Computed values

Al₃Zr₄ in P6/mmm, no. 191, interstitial O atom next to a vacancy on the Zr sublattice, V_Zr at Wyckoff 2d by r2SCAN (remark: not checked against measurements; a lower pair with a displaced host atom isn't counted; only metastable, as the same atoms are lower as a pair) -> formation energy relative to the most stable O site in the extreme Zr-rich limit, where a native defect has zero formation energy 3.90 eV, formation energy relative to the most stable O site in the extreme Al-rich limit, where a native defect has zero formation energy 2.56 eV, relative formation energy of O (most stable site = 0) at chemical potentials midway between the two limits 3.23 eV
Al2Ti in Cmmm, interstitial O next to a vacancy of Al, vacancy on the 2d Al site, with the a axis shorter than b by PBEsol (remark: not checked against measurements) -> formation energy relative to the most stable O site in the extreme Al-rich limit, where a native defect has zero formation energy 1.35 eV, formation energy relative to the most stable O site in the extreme Ti-rich limit, where a native defect has zero formation energy 0.62 eV, relative formation energy of O (most stable site = 0) at chemical potentials midway between the two limits 0.98 eV
AlSc in Pm3̄m, no. 221, interstitial O atom next to a vacancy on the Al sublattice by RPBE (remark: not checked against measurements) -> formation energy relative to the most stable O site in the extreme Sc-rich limit, where a native defect has zero formation energy 0.00 eV, formation energy relative to the most stable O site in the extreme Al-rich limit, where a native defect has zero formation energy 0.67 eV, relative formation energy of O (most stable site = 0) at chemical potentials midway between the two limits 0.25 eV
CoSi₂ in Fm3̄m, no. 225, interstitial O atom, displacing one Co atom from its lattice site by RPBE (remark: not checked against measurements) -> formation energy relative to the most stable O site in the extreme Co-rich limit, where a native defect has zero formation energy 0.00 eV, formation energy relative to the most stable O site in the extreme Si-rich limit, where a native defect has zero formation energy 0.66 eV, relative formation energy of O (most stable site = 0) at chemical potentials midway between the two limits 0.21 eV